First-principles data

RbK4F5, (110) film, about 11 Å thick ({321} on the underlying cubic axes), with Tl for the outermost K; PBEsol; average nearest-neighbor distance 2.506 Å; thickness between the outermost atoms 9.795 Å; shortest interatomic distance between a substituted site and the remainder of the film 2.304 Å
MgZr3N4 in I4/mmm, (100) surface, 9.0 Å film; r2SCAN; average nearest-neighbor distance 2.187 Å; extent of the slab's atomic coordinates along the surface normal 6.873 Å; minimum distance between any two atoms 2.068 Å
MnSr₂O₃F in P4/nmm, No. 129, (100) surface plane, 9.5 Å film; r2SCAN (remark: not the ground state); average nearest-neighbor distance 2.149 Å; extent of the slab's atomic coordinates along the surface normal 7.957 Å; minimum distance between any two atoms 1.801 Å
NpTe in Fm-3m, No. 225, (110) surface plane, 6.5 Å film; PBEsol; average nearest-neighbor distance 3.009 Å; extent of the slab's atomic coordinates along the surface normal 4.596 Å; minimum distance between any two atoms 2.959 Å
Hf₄SbAsP₂ in P-6m2, No. 187, (11-20) surface plane, 5.6 Å film; r2SCAN; average nearest-neighbor distance 2.529 Å; extent of the slab's atomic coordinates along the surface normal 4.553 Å; minimum distance between any two atoms 2.427 Å
FeNi₃ in P4/nmm, No. 129, (100) surface plane, 3.7 Å film; r2SCAN; average nearest-neighbor distance 2.329 Å; extent of the slab's atomic coordinates along the surface normal 2.298 Å; minimum distance between any two atoms 2.253 Å
Ga₅Ba, (10-10) surface slab, about 8 Å thick, with Au for the outermost Ga; PBEsol; average nearest-neighbor distance 2.651 Å; thickness between the outermost atoms 5.971 Å; shortest interatomic distance between a substituted site and the remainder of the film 2.520 Å
PdTiGe in P6₃mc, No. 186, (10-10) surface plane, 10.9 Å film; r2SCAN; average nearest-neighbor distance 2.539 Å; extent of the slab's atomic coordinates along the surface normal 9.630 Å; minimum distance between any two atoms 2.453 Å
Mn₂GdSi₂ in I4/mmm, No. 139, (100) surface plane, 3.9 Å film; PBEsol; average nearest-neighbor distance 2.450 Å; extent of the slab's atomic coordinates along the surface normal 2.314 Å; minimum distance between any two atoms 2.336 Å
Al₂Ga₃N₂As₃ in R3m, No. 160, (11-20) surface plane, 7.3 Å film; PBEsol; average nearest-neighbor distance 2.143 Å; extent of the slab's atomic coordinates along the surface normal 7.012 Å; minimum distance between any two atoms 1.840 Å
CaSrBa₂ in F-43m, No. 216, (110) surface plane, 13.3 Å film; r2SCAN; average nearest-neighbor distance 4.048 Å; extent of the slab's atomic coordinates along the surface normal 10.24 Å; minimum distance between any two atoms 3.961 Å
Sc3Te4 in C2/m, (110) surface, 11.6 Å film; r2SCAN; average nearest-neighbor distance 2.832 Å; extent of the slab's atomic coordinates along the surface normal 10.95 Å; minimum distance between any two atoms 2.768 Å
SrGeF₆ in Fm-3m, No. 225, (110) surface plane, 8.9 Å film; HSE06; average nearest-neighbor distance 1.868 Å; extent of the slab's atomic coordinates along the surface normal 8.351 Å; minimum distance between any two atoms 1.736 Å
Pd₂MgAs in Cmcm, No. 63, (001) surface plane, 7.2 Å film; r2SCAN; average nearest-neighbor distance 2.531 Å; extent of the slab's atomic coordinates along the surface normal 6.046 Å; minimum distance between any two atoms 2.424 Å
Sn₆Pd₄La, (001) surface slab, about 10 Å thick (on the ordered crystal's own axes), with Pb for the outermost Sn; PBEsol; average nearest-neighbor distance 2.694 Å; thickness between the outermost atoms 9.427 Å; shortest interatomic distance between a substituted site and the remainder of the film 2.858 Å
KCrO2 in P63/mmc, (11-20) surface, 6.1 Å film; HSE06 (remark: not the ground state); average nearest-neighbor distance 2.063 Å; extent of the slab's atomic coordinates along the surface normal 5.985 Å; minimum distance between any two atoms 1.857 Å
CuRh₅ in C2/m, No. 12, (010) surface plane, 5.6 Å film; r2SCAN; average nearest-neighbor distance 2.601 Å; extent of the slab's atomic coordinates along the surface normal 3.663 Å; minimum distance between any two atoms 2.586 Å
Ga₂Ni₈Sb, (001) surface slab, about 11 Å thick (on the ordered crystal's own axes), with Co for the outermost Ni; PBEsol; average nearest-neighbor distance 2.424 Å; thickness between the outermost atoms 10.03 Å; shortest interatomic distance between a substituted site and the remainder of the film 2.365 Å
InYSe₃ in R3m, No. 160, 2D form, 2 layers; r²SCAN+D3(BJ); average nearest-neighbor distance 2.636 Å; thickness between the outermost atoms 16.58 Å; mean layer spacing 9.834 Å
tetragonal PdF₂, (001) surface plane, 6.9 Å film; r2SCAN; average nearest-neighbor distance 1.999 Å; extent of the slab's atomic coordinates along the surface normal 5.164 Å; minimum distance between any two atoms 1.975 Å
ZnLaSi in P-6m2, No. 187, (11-20) surface plane, 4.2 Å film; r2SCAN; average nearest-neighbor distance 2.618 Å; extent of the slab's atomic coordinates along the surface normal 2.392 Å; minimum distance between any two atoms 2.363 Å
MgB₂, (10-11) surface slab, about 11 Å thick, with Au for the outermost Mg; PBEsol; average nearest-neighbor distance 1.923 Å; thickness between the outermost atoms 9.071 Å; shortest interatomic distance between a substituted site and the remainder of the film 2.337 Å
ZnTi₃N in P6₃/mmc, No. 194, (10-10) surface plane, 19.6 Å film; r2SCAN; average nearest-neighbor distance 2.202 Å; extent of the slab's atomic coordinates along the surface normal 18.02 Å; minimum distance between any two atoms 2.031 Å
Ba₃NF₃ in P2₁/m, No. 11, (010) surface plane, 6.0 Å film; r2SCAN; average nearest-neighbor distance 2.530 Å; extent of the slab's atomic coordinates along the surface normal 6.758 Å; minimum distance between any two atoms 2.431 Å
Pd₃Ta in Pmmn, No. 59, (100) surface plane, 11.3 Å film; r2SCAN; average nearest-neighbor distance 2.680 Å; extent of the slab's atomic coordinates along the surface normal 9.230 Å; minimum distance between any two atoms 2.605 Å
PtNbGe in Pnma, No. 62, (010) surface plane, 7.9 Å film; r2SCAN; average nearest-neighbor distance 2.517 Å; extent of the slab's atomic coordinates along the surface normal 6.481 Å; minimum distance between any two atoms 2.443 Å
SnSc₃O in P4/mbm, No. 127, (100) surface plane, 9.2 Å film; r2SCAN; average nearest-neighbor distance 2.316 Å; extent of the slab's atomic coordinates along the surface normal 8.572 Å; minimum distance between any two atoms 2.011 Å
GaRhZr₄ in I422, No. 97, (100) surface plane, 16.6 Å film; r2SCAN; average nearest-neighbor distance 2.728 Å; extent of the slab's atomic coordinates along the surface normal 14.86 Å; minimum distance between any two atoms 2.546 Å
RhCoNiAl3 in P3m1, (11-20) surface, 4.1 Å film; PBEsol; average nearest-neighbor distance 2.469 Å; extent of the slab's atomic coordinates along the surface normal 2.240 Å; minimum distance between any two atoms 2.440 Å
In₅Y₄Ba in P4/mmm, No. 123, (110) surface plane, 5.3 Å film; r2SCAN; average nearest-neighbor distance 3.243 Å; extent of the slab's atomic coordinates along the surface normal 3.518 Å; minimum distance between any two atoms 3.139 Å
CuAg₂Co₂ in R3m, No. 160, (11-20) surface plane, 8.0 Å film; r2SCAN; average nearest-neighbor distance 2.478 Å; extent of the slab's atomic coordinates along the surface normal 7.117 Å; minimum distance between any two atoms 2.285 Å
Hf₄CN in Cmmm, No. 65, (010) surface plane, 15.1 Å film; r2SCAN; average nearest-neighbor distance 2.225 Å; extent of the slab's atomic coordinates along the surface normal 14.18 Å; minimum distance between any two atoms 2.178 Å